Relaxed structures from a DFT study of Ta(NtBu)(NEt2)3 adsorbed on bare In0.5Ga0.5As(110)

They can include metastable forms and reference structures, such as a clean host or a free molecule. Learned potentials proposed many of the starting structures, and made any amorphous part.

A slab (As40C16Ga20H39In20N4Ta), relaxed in r2SCAN+rVV10 with the first 32 atoms held:
140
Lattice="14.3476 0 0 -4.7253 13.5471 0 0 0 33" pbc="T T F"
As 2.444 0.86 5
As 12.024 4.247 5
As 7.255 7.634 5
As 2.487 11.021 5
As 9.668 0.518 5.185
As 4.9 3.905 5.185
As 0.132 7.292 5.185
As 9.711 10.679 5.185
In 9.822 3.061 5.726
In 5.054 6.448 5.726
In 0.286 9.835 5.726
In -4.482 13.222 5.726
Ga 2.691 3.124 5.833
Ga -2.077 6.511 5.833
Ga 7.503 9.898 5.833
Ga 2.734 13.285 5.833
As 5.932 0.875 7.337
In 13.05 3.345 7.277
As 1.163 4.262 7.337
In 8.282 6.731 7.277
As 10.743 7.649 7.337
In 3.514 10.118 7.277
As 5.975 11.035 7.337
In -1.255 13.505 7.277
Ga 5.899 3.35 7.38
Ga 1.131 6.737 7.38
Ga 10.71 10.124 7.38
Ga 5.942 13.51 7.38
As 13.013 0.725 7.492
As 8.245 4.112 7.492
As 3.476 7.498 7.492
As -1.292 10.885 7.492
As 9.576 0.826 9.438
As 4.744 4.214 9.427
As 9.584 11.014 9.424
As 2.267 0.713 9.515
Ga 9.502 3.312 9.476
Ga 4.695 6.693 9.488
In 11.923 6.675 9.461
As 7.056 7.465 9.513
As 0.041 7.566 9.456
Ga -0.038 10.051 9.466
In 7.129 10.087 9.485
As 2.322 10.835 9.532
In 2.393 13.46 9.463
Ga 9.528 13.498 9.489
In 2.264 3.341 9.568
As 11.877 4.056 9.55
As 8.265 4.23 11.414
As -1.218 11.005 11.41
As 13.122 0.855 11.508
Ga 8.248 6.689 11.54
As 10.573 7.506 11.545
As 3.526 7.596 11.487
Ga -1.242 13.463 11.519
As 5.824 0.695 11.587
Ga 13.068 3.343 11.636
Ga 3.499 10.059 11.586
As 5.844 10.861 11.639
In 5.811 3.315 11.672
In 1.075 6.643 11.742
In 10.671 10.113 11.657
In 5.942 13.492 11.694
As 1.095 4.011 11.831
Ga -2.234 6.494 13.082
Ga 7.429 9.778 13.118
Ga 2.665 13.187 13.105
In 9.747 3.111 13.19
In 5.074 6.476 13.232
In 0.28 9.912 13.194
In -4.418 13.182 13.218
As 2.694 0.512 13.732
Ga 2.514 2.973 13.685
As 12.04 4.172 13.745
As 7.435 7.436 13.746
As 2.638 10.847 13.769
As 9.438 0.642 13.944
As -0.193 7.476 13.938
As 4.735 4.016 13.968
As 9.488 10.734 13.959
H -0.227 1.966 14.431
H 5.835 1.277 14.808
H 0.165 4.385 14.824
H 1.605 5.34 15.123
H 3.614 7.07 15.19
C -0.294 1.889 15.52
C 0.973 4.555 15.546
H 0.928 13.195 15.5
N 1.81 3.323 15.634
C 5.948 0.678 15.716
H 13.709 0.885 15.791
H 13.281 2.595 15.822
H 6.999 0.679 16.009
H 1.683 1.286 16.098
H 3.605 8.572 16.134
C 1.042 2.17 16.186
C 3.357 7.509 16.162
H 7.146 2.942 16.274
H 5.999 6.564 16.255
H 2.275 7.403 16.272
H 4.016 1.047 16.519
H -0.238 5.924 16.641
C 5.062 1.237 16.821
C 0.361 5.036 16.851
Ta 3.508 3.646 17.023
N 5.221 2.669 17.06
C 6.586 3.146 17.199
N 3.839 5.371 17.201
C 5.611 7.014 17.171
H 5.843 8.081 17.156
H 0.869 2.338 17.252
H 6.541 4.23 17.297
H -0.298 4.29 17.299
C 4.102 6.784 17.288
H 1.125 5.306 17.582
H 5.219 0.66 17.743
H 6.127 6.557 18.018
H 2.845 1.177 18.305
H 7.429 1.462 18.298
C 7.319 2.545 18.391
H 8.321 2.971 18.471
C 3.608 7.334 18.631
H 2.526 7.224 18.721
H 3.849 8.397 18.709
N 2.688 3.205 18.779
C 2.719 1.8 19.196
H 6.779 2.753 19.317
H 0.563 1.565 19.354
H 2.329 5.129 19.439
H 4.087 6.808 19.459
H 3.599 1.602 19.823
C 1.464 1.327 19.923
C 2.414 4.135 19.869
H 1.505 0.246 20.061
H 1.439 3.904 20.318
H 4.463 4.367 20.506
H 1.37 1.782 20.909
C 3.489 4.146 20.95
H 3.561 3.189 21.47
H 3.267 4.911 21.696

A slab (As40C16Ga20H39In20N4Ta), relaxed in r2SCAN+rVV10 with the first 32 atoms held:
140
Lattice="14.3476 0 0 -4.7253 13.5471 0 0 0 33" pbc="T T F"
As 2.444 0.86 5
As 12.024 4.247 5
As 7.255 7.634 5
As 2.487 11.021 5
As 9.668 0.518 5.185
As 4.9 3.905 5.185
As 0.132 7.292 5.185
As 9.711 10.679 5.185
In 9.822 3.061 5.726
In 5.054 6.448 5.726
In 0.286 9.835 5.726
In -4.482 13.222 5.726
Ga 2.691 3.124 5.833
Ga -2.077 6.511 5.833
Ga 7.503 9.898 5.833
Ga 2.734 13.285 5.833
As 5.932 0.875 7.337
In 13.05 3.345 7.277
As 1.163 4.262 7.337
In 8.282 6.731 7.277
As 10.743 7.649 7.337
In 3.514 10.118 7.277
As 5.975 11.035 7.337
In -1.255 13.505 7.277
Ga 5.899 3.35 7.38
Ga 1.131 6.737 7.38
Ga 10.71 10.124 7.38
Ga 5.942 13.51 7.38
As 13.013 0.725 7.492
As 8.245 4.112 7.492
As 3.476 7.498 7.492
As -1.292 10.885 7.492
As 9.585 0.824 9.445
As 4.77 4.217 9.432
As 0.02 7.589 9.437
As 9.583 11.009 9.422
As 2.244 0.687 9.508
In 2.306 3.309 9.495
Ga 9.499 3.307 9.474
As 11.868 4.049 9.55
Ga 4.71 6.7 9.484
In 11.906 6.675 9.478
As 7.073 7.463 9.526
Ga -0.049 10.072 9.474
In 7.129 10.088 9.489
As 2.319 10.836 9.531
In 2.401 13.46 9.462
Ga 9.496 13.492 9.537
As 8.304 4.234 11.44
As -1.226 10.983 11.441
As 3.545 7.609 11.481
Ga -1.28 13.44 11.513
As 5.777 0.698 11.558
As 13.161 0.798 11.631
Ga 13.026 3.264 11.625
Ga 8.263 6.695 11.568
As 10.594 7.508 11.586
Ga 3.504 10.076 11.586
As 5.845 10.867 11.641
In 5.857 3.318 11.674
As 1.029 4.071 11.664
In 1.086 6.697 11.701
In 10.644 10.138 11.674
In 5.947 13.496 11.711
Ga 2.651 2.998 13.122
Ga -2.202 6.456 13.1
Ga 7.43 9.788 13.129
Ga 2.589 13.179 13.071
In 9.79 3.1 13.214
In 5.073 6.467 13.229
In 0.282 9.86 13.215
In -4.485 13.306 13.635
As 2.712 0.652 13.702
As 12.115 4.129 13.773
As 7.42 7.442 13.772
As 2.624 10.851 13.764
As 9.338 0.633 13.912
As 4.688 4.002 13.965
As -0.139 7.4 13.958
As 9.49 10.721 13.96
H 12.26 1.45 14.675
H 0.315 2.372 14.794
H -1.61 11.325 14.851
H 7.32 13.331 15.207
H 6.504 11.049 15.362
C 12.422 0.761 15.515
H -0.127 11.905 15.638
N 13.892 0.641 15.751
C 0.123 2.013 15.816
C -1.038 11.322 15.786
H -0.755 10.295 16.031
H -0.632 2.695 16.214
H -2.81 9.532 16.166
H 2.156 1.444 16.344
C 6.008 11.196 16.327
H 5.14 10.534 16.369
H 5.653 12.227 16.363
H 10.569 1.274 16.468
H 1.8 3.149 16.515
H 7.861 9.178 16.478
C 1.379 2.149 16.649
C 11.632 1.255 16.717
H -1.94 13.024 16.692
C -1.872 11.949 16.901
H 11.918 2.265 17.014
H 10.006 9.669 16.989
N -3.226 11.409 17.018
C -3.293 9.949 17.059
Ta 9.624 12.692 17.242
N 8.16 11.71 17.343
C 7.376 9.415 17.427
H 6.491 8.78 17.525
C 6.978 10.893 17.473
H 11.764 0.584 17.569
H 1.159 2.019 17.709
H -1.325 11.851 17.851
H 8.065 9.179 18.241
H -2.741 8.253 18.267
C -2.68 9.342 18.313
H -1.626 9.606 18.428
H 2.234 0.266 18.696
C 6.288 11.194 18.809
H 5.963 12.235 18.849
H 5.408 10.559 18.93
N -4.538 13.527 19.03
H -3.216 9.677 19.203
H 13.019 2.235 19.384
C 1.535 0.246 19.538
H 6.971 11.007 19.64
H 7.834 13.326 19.611
C 13.475 0.214 20.008
H 1.578 1.254 19.969
H -2.702 11.771 20.105
C 13.245 1.692 20.304
C -2.695 12.768 20.549
H -0.234 2.159 20.771
H -1.674 13.004 20.857
H 8.966 13.226 20.942
H 12.403 1.811 20.989
H -3.314 12.747 21.447

A slab (As40C16Ga20H39In20N4Ta), relaxed in r2SCAN+rVV10 with the first 32 atoms held:
140
Lattice="14.3476 0 0 -4.7253 13.5471 0 0 0 33" pbc="T T F"
As 2.444 0.86 5
As 12.024 4.247 5
As 7.255 7.634 5
As 2.487 11.021 5
As 9.668 0.518 5.185
As 4.9 3.905 5.185
As 0.132 7.292 5.185
As 9.711 10.679 5.185
In 9.822 3.061 5.726
In 5.054 6.448 5.726
In 0.286 9.835 5.726
In -4.482 13.222 5.726
Ga 2.691 3.124 5.833
Ga -2.077 6.511 5.833
Ga 7.503 9.898 5.833
Ga 2.734 13.285 5.833
As 5.932 0.875 7.337
In 13.05 3.345 7.277
As 1.163 4.262 7.337
In 8.282 6.731 7.277
As 10.743 7.649 7.337
In 3.514 10.118 7.277
As 5.975 11.035 7.337
In -1.255 13.505 7.277
Ga 5.899 3.35 7.38
Ga 1.131 6.737 7.38
Ga 10.71 10.124 7.38
Ga 5.942 13.51 7.38
As 13.013 0.725 7.492
As 8.245 4.112 7.492
As 3.476 7.498 7.492
As -1.292 10.885 7.492
As 9.541 0.826 9.433
As 4.785 4.202 9.437
As 0.016 7.617 9.438
As 9.632 10.986 9.448
As 2.282 0.671 9.541
In 2.325 3.291 9.478
Ga 9.48 3.309 9.48
As 11.845 4.073 9.524
Ga 4.705 6.683 9.477
In 11.909 6.698 9.476
As 7.06 7.456 9.514
Ga -0.076 10.106 9.54
In 7.173 10.079 9.464
As 2.3 10.844 9.514
In 2.349 13.467 9.495
Ga 9.539 13.467 9.474
As 13.078 0.833 11.451
As 8.307 4.226 11.466
As 3.559 7.601 11.465
Ga 3.515 10.064 11.523
Ga 13.036 3.292 11.559
As 1.028 4.09 11.609
Ga 8.225 6.691 11.561
As 10.547 7.502 11.57
As 5.859 10.849 11.582
As -1.15 10.986 11.615
Ga -1.286 13.44 11.611
As 5.795 0.685 11.66
In 5.855 3.309 11.697
In 1.105 6.709 11.673
In 10.719 10.124 11.724
In 5.902 13.471 11.677
Ga 12.08 6.388 13.04
Ga 2.585 3.043 13.13
Ga 7.402 9.795 13.113
Ga 2.694 13.159 13.118
In 9.819 3.069 13.213
In -4.506 13.248 13.233
In 5.057 6.475 13.253
In 0.308 9.97 13.589
As 12.159 4.065 13.736
As 2.782 10.819 13.705
As 2.547 0.713 13.784
As -0.243 7.427 13.794
As 7.41 7.453 13.77
As 9.454 0.615 13.963
As 4.656 4 13.965
As 9.44 10.783 13.969
H 0.327 12.605 14.78
H 3.541 7.874 14.99
H 1.983 5.15 15.162
H -1.861 11.288 15.177
H -2.177 9.574 15.312
H 11.009 7.79 15.472
H 0.3 5.402 15.551
H 10.19 6.233 15.657
N -0.213 10.101 15.815
C -1.671 10.408 15.808
H -1.662 5.996 15.855
C 0.305 12.587 15.875
C 1.299 5.405 15.991
C 3.689 8.018 16.07
C 10.801 6.977 16.175
H -0.667 12.982 16.171
H 1.069 13.282 16.233
H 4.76 8.084 16.28
H 3.241 8.988 16.303
H 1.628 10.95 16.299
C 0.572 11.2 16.432
N 1.614 6.743 16.478
H 1.13 3.351 16.634
H 3.548 5.956 16.637
C 12.088 6.349 16.698
C 3.02 6.894 16.844
Ta 0.189 8.115 16.829
H 10.194 7.396 16.98
H -3.375 10.795 17.044
C 1.366 4.328 17.066
C -2.3 10.65 17.172
H 11.85 5.451 17.28
H 2.357 4.261 17.518
N -1.451 7.258 17.52
H 0.393 11.206 17.51
H -1.895 11.542 17.652
H -2.147 9.801 17.839
H 0.643 4.541 17.857
H 3.122 7.084 17.92
N 0.834 8.822 18.318
H 2.658 10.795 18.502
H 3.473 9.249 18.779
C -1.914 7.282 18.911
H 11.338 7.349 18.927
C 2.784 9.977 19.212
H 12.494 5.135 19.293
H -1.532 8.187 19.384
C 1.436 9.319 19.528
H 0.37 11.222 19.564
H -0.371 6.004 19.704
C -1.46 6.064 19.707
H 2.255 7.368 20.02
H 3.234 10.377 20.123
C 0.509 10.345 20.197
H -0.47 9.907 20.395
C 1.653 8.146 20.494
H -1.801 6.136 20.743
H 0.697 7.71 20.784
H 0.936 10.675 21.147
H 2.167 8.485 21.396

A slab (As40C16Ga20H39In20N4Ta), relaxed in r2SCAN+rVV10 with the first 32 atoms held:
140
Lattice="14.3476 0 0 -4.7253 13.5471 0 0 0 33" pbc="T T F"
As 2.444 0.86 5
As 12.024 4.247 5
As 7.255 7.634 5
As 2.487 11.021 5
As 9.668 0.518 5.185
As 4.9 3.905 5.185
As 0.132 7.292 5.185
As 9.711 10.679 5.185
In 9.822 3.061 5.726
In 5.054 6.448 5.726
In 0.286 9.835 5.726
In -4.482 13.222 5.726
Ga 2.691 3.124 5.833
Ga -2.077 6.511 5.833
Ga 7.503 9.898 5.833
Ga 2.734 13.285 5.833
As 5.932 0.875 7.337
In 13.05 3.345 7.277
As 1.163 4.262 7.337
In 8.282 6.731 7.277
As 10.743 7.649 7.337
In 3.514 10.118 7.277
As 5.975 11.035 7.337
In -1.255 13.505 7.277
Ga 5.899 3.35 7.38
Ga 1.131 6.737 7.38
Ga 10.71 10.124 7.38
Ga 5.942 13.51 7.38
As 13.013 0.725 7.492
As 8.245 4.112 7.492
As 3.476 7.498 7.492
As -1.292 10.885 7.492
As 9.535 0.83 9.43
As 4.792 4.197 9.437
As -0.002 7.63 9.41
As 9.63 10.982 9.45
As 2.285 0.662 9.541
In 2.33 3.284 9.47
Ga 9.477 3.314 9.486
As 11.84 4.079 9.527
Ga 4.729 6.679 9.469
In 11.893 6.705 9.493
As 7.091 7.45 9.532
Ga -0.079 10.112 9.541
In 7.172 10.075 9.465
As 2.297 10.847 9.512
In 2.345 13.47 9.497
Ga 9.538 13.465 9.474
As 13.064 0.845 11.435
As 3.553 7.587 11.438
As 8.315 4.222 11.486
Ga 3.517 10.038 11.505
Ga 13.032 3.306 11.566
As 1.012 4.124 11.565
In 1.074 6.75 11.641
Ga 8.27 6.69 11.59
As 5.852 10.85 11.579
As -1.152 10.973 11.632
Ga -1.292 13.437 11.618
As 5.793 0.683 11.668
In 5.856 3.308 11.704
As 10.612 7.484 11.651
In 10.714 10.115 11.724
In 5.895 13.473 11.67
Ga 2.556 3.083 13.087
Ga -2.135 6.4 13.12
Ga 7.398 9.8 13.109
Ga 2.704 13.153 13.112
In 9.85 3.083 13.233
In 5.055 6.469 13.217
In -4.532 13.257 13.215
In 0.26 9.945 13.642
As 2.747 10.799 13.667
As 2.505 0.759 13.752
As 12.199 4.057 13.772
As 7.397 7.462 13.779
As -0.066 7.341 13.91
As 9.459 0.614 13.965
As 4.623 4.011 13.958
As 9.432 10.797 13.965
H -0.261 12.697 14.626
H -2.114 8.865 15.206
H -2.167 11.324 15.317
H 1.287 12.397 15.417
H 2.243 6.992 15.498
H 2.862 8.618 15.5
C 0.204 12.338 15.554
N -0.141 10.894 15.747
H 4.748 7.192 16.015
C -1.588 10.781 16.079
C 2.661 7.761 16.162
C -2.086 9.356 16.179
H 4.034 10.067 16.325
H 4.454 11.75 16.31
H 4.941 0.721 16.469
H -3.103 9.354 16.574
H 1.327 5.385 16.726
C -0.201 13.28 16.677
H -1.282 13.397 16.744
H -0.244 6.175 16.808
C 3.967 7.273 16.778
H -1.457 8.759 16.847
H 7.41 0.37 17.017
C 4.14 10.935 16.977
H -1.766 11.285 17.034
N 1.655 8.169 17.146
H 3.857 6.286 17.23
Ta 1.236 10.097 17.236
C 0.629 5.891 17.396
H 9.071 0.085 17.531
H 4.324 7.967 17.542
H 6.119 10.269 17.497
N 2.829 11.241 17.56
H 0.173 12.945 17.647
C 8.037 0.123 17.876
C 5.234 10.659 18.003
C 1.253 7.106 18.07
H 0.321 5.17 18.156
H 5.532 11.56 18.539
C 2.869 12.356 18.509
H 7.957 0.934 18.602
H 2.122 6.788 18.662
H 4.903 9.921 18.738
N 0.271 10.238 18.705
H 0.542 7.545 18.768
H 1.871 12.47 18.93
H -2.342 9.734 19.134
H 3.533 12.112 19.349
H -1.541 12.126 19.357
H -1.369 8.404 19.773
C -1.663 9.442 19.936
C -0.432 10.356 19.954
C -0.883 11.806 20.166
H -0.024 12.478 20.199
H 0.842 8.907 20.944
H -2.2 9.505 20.885
C 0.515 9.939 21.085
H 1.398 10.579 21.092
H -1.426 11.901 21.109
H 0.016 10.018 22.055

A slab (As40C16Ga20H39In20N4Ta), relaxed in r2SCAN+rVV10 with the first 32 atoms held:
140
Lattice="14.3476 0 0 -4.7253 13.5471 0 0 0 33" pbc="T T F"
As 2.444 0.86 5
As 12.024 4.247 5
As 7.255 7.634 5
As 2.487 11.021 5
As 9.668 0.518 5.185
As 4.9 3.905 5.185
As 0.132 7.292 5.185
As 9.711 10.679 5.185
In 9.822 3.061 5.726
In 5.054 6.448 5.726
In 0.286 9.835 5.726
In -4.482 13.222 5.726
Ga 2.691 3.124 5.833
Ga -2.077 6.511 5.833
Ga 7.503 9.898 5.833
Ga 2.734 13.285 5.833
As 5.932 0.875 7.337
In 13.05 3.345 7.277
As 1.163 4.262 7.337
In 8.282 6.731 7.277
As 10.743 7.649 7.337
In 3.514 10.118 7.277
As 5.975 11.035 7.337
In -1.255 13.505 7.277
Ga 5.899 3.35 7.38
Ga 1.131 6.737 7.38
Ga 10.71 10.124 7.38
Ga 5.942 13.51 7.38
As 13.013 0.725 7.492
As 8.245 4.112 7.492
As 3.476 7.498 7.492
As -1.292 10.885 7.492
As 9.554 0.824 9.437
As 4.782 4.218 9.428
As 0.022 7.6 9.436
As 9.595 10.989 9.435
As 2.275 0.681 9.535
In 2.321 3.306 9.485
Ga 9.487 3.307 9.483
As 11.85 4.071 9.531
Ga 4.721 6.705 9.485
In 11.907 6.695 9.486
As 7.09 7.456 9.528
Ga -0.048 10.083 9.483
In 7.131 10.08 9.489
As 2.319 10.835 9.536
In 2.369 13.457 9.479
Ga 9.527 13.474 9.485
As 13.079 0.846 11.471
As 8.326 4.22 11.472
As 3.564 7.608 11.481
As -1.212 10.991 11.477
As 5.806 0.693 11.621
Ga 13.02 3.311 11.592
As 1.021 4.089 11.626
Ga 8.28 6.686 11.575
As 10.627 7.471 11.633
Ga 3.499 10.073 11.594
As 5.841 10.858 11.638
Ga -1.267 13.455 11.587
In 5.867 3.314 11.669
In 1.105 6.715 11.691
In 10.673 10.097 11.69
In 5.898 13.484 11.7
Ga 2.599 3.011 13.114
Ga 2.655 13.194 13.136
Ga -2.162 6.42 13.171
Ga 7.405 9.778 13.151
In 0.303 9.858 13.246
In -4.478 13.251 13.227
In 9.825 3.099 13.261
In 5.069 6.46 13.254
As 7.427 7.427 13.748
As 2.597 0.673 13.778
As 12.182 4.068 13.796
As 2.646 10.855 13.79
As 4.659 3.978 13.924
As 9.466 10.789 13.945
As 9.433 0.623 13.977
As -0.079 7.389 13.969
H 4.15 8.368 14.94
H 10.058 7.975 15.211
H 5.824 9.881 15.322
H 7.701 5.304 15.733
H 4.352 6.761 15.744
H 10.353 6.345 15.846
H 11.683 7.529 15.786
C 3.927 7.768 15.83
H 2.839 7.673 15.888
C 10.609 7.402 15.96
H 6.715 3.908 16.121
H 7.427 9.721 16.059
H 9.121 3.319 16.279
C 6.364 9.824 16.291
H 6.465 11.978 16.424
C 7.415 4.636 16.554
H 9.983 9.958 16.794
H 4.565 3.83 16.905
N 5.954 8.636 17.02
C 6.145 11.133 17.04
C 8.656 3.92 17.07
C 4.511 8.441 17.071
H 4.001 9.399 17.232
H -2.717 9.568 17.313
H 5.093 11.292 17.286
H 9.387 4.648 17.426
C 10.249 7.886 17.374
C 10.572 9.379 17.507
N 6.731 5.423 17.579
N 8.85 7.685 17.618
H 3.943 5.268 17.714
H 8.421 3.24 17.892
C 4.494 4.337 17.869
H 4.254 7.821 17.94
Ta 7.15 7.34 18.005
H 6.723 11.135 17.967
H -2.208 7.25 18.238
H 10.861 6.028 18.323
C 11.07 7.096 18.401
H 3.911 3.703 18.542
C 5.875 4.617 18.45
H 10.333 9.723 18.516
H 6.375 3.665 18.677
H 5.769 5.125 19.415
H 10.822 7.421 19.413
H 4.928 7.167 19.819
H 5.098 9.649 19.771
N 6.972 7.635 19.955
C 5.618 7.688 20.499
H 8.872 8.298 20.486
C 5.109 9.108 20.719
H 8.881 5.833 20.751
C 8.022 7.799 20.955
H 4.098 9.102 21.133
H 5.573 7.115 21.436
H 5.754 9.653 21.41
C 8.469 6.465 21.54
H 7.67 8.459 21.758
H 7.63 5.933 21.994
H 9.234 6.607 22.307

The free adsorbate (C16H39N4Ta), relaxed in r2SCAN+rVV10:
60
C16H39N4Ta
Ta -0.043 -0.09 -0.089
C 0.203 3.652 -1.435
C 0.75 3.021 -0.149
C 2.278 3.146 -0.127
C 0.158 3.743 1.067
N 0.379 1.636 -0.107
H 0.605 3.134 -2.308
H 0.479 4.708 -1.499
H -0.885 3.576 -1.46
H 2.584 4.195 -0.143
H 2.709 2.646 -0.996
H 2.681 2.68 0.775
H 0.543 3.309 1.991
H -0.93 3.647 1.068
H 0.413 4.806 1.05
C -3.264 1.439 -1.454
C -2.202 0.628 -2.189
N -1.567 -0.381 -1.346
C -2.341 -1.607 -1.181
C -2.376 -2.496 -2.42
H -2.809 1.962 -0.61
H -4.062 0.802 -1.068
H -3.719 2.178 -2.118
H -1.425 1.301 -2.555
H -2.645 0.153 -3.073
H -3.368 -1.378 -0.86
H -1.906 -2.183 -0.352
H -1.366 -2.772 -2.726
H -2.855 -1.992 -3.26
H -2.94 -3.409 -2.218
C 1.562 -2.488 -2.739
C 1.345 -2.479 -1.229
N 1.552 -1.168 -0.624
C 2.952 -0.817 -0.426
C 3.53 -1.408 0.858
H 1.39 -3.485 -3.153
H 2.58 -2.192 -2.993
H 0.876 -1.787 -3.217
H 1.995 -3.225 -0.751
H 0.319 -2.813 -1.023
H 3.552 -1.144 -1.286
H 3.03 0.272 -0.388
H 3.461 -2.497 0.862
H 4.583 -1.14 0.972
H 2.98 -1.031 1.723
C -1.917 -2.435 2.644
C -0.55 -1.93 2.188
N -0.534 -0.524 1.798
C -0.611 0.41 2.917
C 0.737 0.644 3.591
H -1.872 -3.499 2.885
H -2.663 -2.285 1.862
H -2.259 -1.908 3.535
H -0.216 -2.534 1.333
H 0.194 -2.119 2.976
H -0.995 1.36 2.543
H -1.336 0.05 3.657
H 0.639 1.337 4.43
H 1.161 -0.286 3.975
H 1.44 1.067 2.871
